Calculated properties

Q: What does HSE06 on r²SCAN geometries give for an In atom (bonded to 5 O and 1 H; to 6 O without the defect; 1.90 Å from the defect) at interstitial H (charge -1; as H on metal; nearest metals In at 1.9 Å, In at 1.9 Å, Ga at 2.8 Å, Ga at 2.8 Å and Zn at 3.2 Å) in amorphous InGaZnO4 (remark: such values missed their lab check, which had only other elements; a learned potential made the glass; usually not the lowest form at this charge; includes a lasting rearrangement of the glass)?
A: The ¹¹⁵In C_Q is -80 MHz.